Computed values

CH3CH(CH2)NCHCNCCH2* decomposition to CH3CH(CH2)NCHCNC* + CH2* on an Ni-terminated δ-Ni2Si(100) slab with axes labelled so that b < a < c
functional: rev-vdW-DF2
remark: this method missed its lab check
intrinsic activation energy of the surface step, from the adsorbed reactant: 1.42 eV

gas-phase dissociative electron attachment e⁻ + ZnCl(OMe) → ZnCl⁻ + OCH3
functional: PBE0-D3(BJ)//ωB97X-D3(BJ)
remark: not checked against measurements
thermochemical threshold at 0 K: 1.19 eV